First-principles data

Compound & System & Method & Remark & Reaction barrier referenced to the separately adsorbed reactants [eV] \\
\hline
reaction MoO2(acac)2* + O* → MoO2(CH3C(O)CHC(CH2)O)(acac)* + OH* on Mo(321) & acac: acetylacetonate & rev-vdW-DF2 & this method missed its lab check; the barrier may be far too high, as the path may not begin at the reactant's lowest pose & 1.84 \\
elementary step *Al(CH$_3$)$_3$F + *RuOF$_3$ → *Al(CH$_3$)$_2$F + *RuO(CH$_3$)F$_3$ on the Ru(0001) surface & - & optB88-vdW//rev-vdW-DF2 & the same calculation in rev-vdW-DF2 missed its lab check; a bond is so stretched that an adsorbate may be little more than its pieces; a pose with a barely broken bond is lower; the barrier may be far too high, as the path may not begin at the reactant's lowest pose; the path may not begin at the reactant's pose; only an estimate, as no saddle converged; a reactant or product has no intact minimum & 1.95 \\
reaction Rh(acac)(CO)2* + H* → Rh(CO)2* + Hacac* on Rh(111) precovered with 5.1 H per nm² & 1.57 nm² cell, Hacac: acetylacetone (enol), acac: acetylacetonate & rev-vdW-DF2 & this method missed its lab check on clean surfaces' barriers; the barrier may be too low, as DFT didn't follow the whole path; DFT didn't follow the whole path & 1.29 \\
c-[C(CHC)CHCHCHCH]* + O* → c-[C(CHC)CCHCHCH]* + OH* on Ir(111) & - & rev-vdW-DF2 & this method missed its lab check; the barrier may be too low, as DFT didn't follow the whole path & 1.50 \\